First-principles data

Within DD-PBE0 on HSE06 geometries, P incorporated on the N sublattice complexed with Li incorporated on the Ga sublattice (PN–LiGa) in GaN (charge -1, spin 1/2, about C3v symmetry, nucleus: Ga with 4 N at 1.90 to 1.97 Å and 1 Li at 2.69 Å, 4.7 Å from the atom with the most spin, mean of 3 alike) is found to have an e²qQ/h for ⁶⁹Ga of -10.9 MHz and a spin density integrated over the atom's Voronoi cell of 0.005 electrons.
K incorporated on the Ga sublattice (KGa) in beta-Ga2O3 (No. 12) (charge +1, spin 3/2, on the Ga site with 4 O at a mean 1.84 Å, about C1 symmetry, nucleus: Ga with 6 O at 1.88 to 2.11 Å, 5.07 Å from the atom with the most spin) was studied in PBEsol on HSE06 geometries (remark: a lower, rearranged state exists), where its e²qQ/h for ⁶⁹Ga equals -24.1 MHz and its spin density integrated over the atom's Voronoi cell equals -0.007 electrons.